We ran r2SCAN+SOC on the (10-10) surface of La6In2Al (space group P-62m) (21.9 Å film) and found that its work function is 2.69 eV.